Calculated properties

Compound & Symmetry & Theory & Result \\
\hline
monoclinic Ba1 In11 Mg1 & C2/m, monoclinic & DFT (r2SCAN) & Fermi-level density of states 0.41 per eV per atom \\
monoclinic As3 La6 Sb2 Te1 & C2/m, monoclinic & r2SCAN+rVV10 & 5d orbital population per La atom (occupied states) 2.0; 4f orbital population per La atom (occupied states) 0.2; centre of gravity of the occupied La 4f states with respect to the Fermi energy -1.89 eV; 5s orbital population per Sb atom (occupied states) 1.5; centre of gravity of the occupied Sb 5s states with respect to the Fermi energy -8.84 eV; 5p orbital population per Sb atom (occupied states) 3.7 \\
cubic Ag1 Ba2 Sn1 & Fm-3m, cubic & DFT (r2SCAN) & real part of the dielectric function at 633 nm 4.9; imaginary part of the dielectric constant at a wavelength of 633 nm 13 \\
AmZn3P3 & Cmcm & DFT (r2SCAN) & Fermi-level density of states 0.39 per eV per atom \\
rhombohedral Al1 F12 Na6 & R-3, rhombohedral & DFT (r2SCAN) & mean Na Bader volume 8.1 Å3; mean Al Bader volume 3.0 Å3; mean F Bader volume 15.6 Å3 \\
KRh2O4 & Pm & DFT (r2SCAN) & mean K Bader volume 19.0 Å3; mean Rh Bader volume 11.9 Å3; mean O Bader volume 12.9 Å3 \\
orthorhombic Bi1 Nb1 O8 Sc2 & Cmmm, orthorhombic & r2SCAN shifted to the HSE06 gap & long-wavelength refractive index 2.24; ε$_{∞}$ 5.02; optical constant n at 589 nm 2.37; zero-frequency electronic birefringence Δn(0) 0.268; birefringence (λ = 589 nm) 0.358; direct absorption edge (α = 1 μm⁻¹) 2.51 eV \\
hexagonal Au1 Si1 U1 & P-6m2, hexagonal & DFT (r2SCAN) & magnetic moment 0.00 μB per atom \\
cubic In8 O8 Pt1 & Fm-3m, cubic & DFT (r2SCAN) & r2SCAN band gap without spin-orbit coupling 1.17 eV \\
orthorhombic Au4 Ca4 Sr3 & Immm, orthorhombic & DFT (r2SCAN) & mean Bader charge on strontium atoms 1.30 e; mean Bader charge on calcium atoms 1.23 e; mean Bader charge on gold atoms -2.21 e \\
orthorhombic Fe1 Rh4 Zn3 & Pmmm, orthorhombic & DFT (r2SCAN) & atomic volume 13.3 Å^3/atom \\
orthorhombic Al4 Au3 Ca2 Ge2 & Cmmm, orthorhombic & DFT (r2SCAN) & shear elastic modulus 37.4 GPa; E-modulus 98.0 GPa; Poisson's coefficient ν 0.31; volumetric mass density 6.93 g/cc; incompressibility K 84.4 GPa; universal anisotropy index A^U 0.20 \\
cubic Cr4 Ga1 S8 & F-43m, cubic & DFT (r2SCAN) & gallium site moment 0.03 Bohr magnetons; chromium site moment 2.64 Bohr magnetons \\
trigonal Br6 K1 Na1 U1 & P-31c, trigonal & r2SCAN+U & 3p orbital population per K atom (occupied states) 6.0; normalized first moment of the occupied K 3p projected density of states about the VBM -12.49 eV; 6d orbital population per U atom (occupied states) 2.2; 5f orbital population per U atom (occupied states) 2.8; normalized first moment of the occupied U 5f projected density of states about the VBM -0.64 eV; 4p orbital population per Br atom (occupied states) 5.4 \\
CaRuPF & P4/nmm & DFT (r2SCAN) & shear elastic modulus 49.2 GPa; E-modulus 127 GPa; Poisson's coefficient ν 0.29; volumetric mass density 5.02 g/cc; incompressibility K 93.5 GPa; universal anisotropy index A^U 0.98 \\
triclinic Ag1 F6 Si1 & P-1, triclinic & hybrid DFT (HSE06) & computed band gap 2.86 eV \\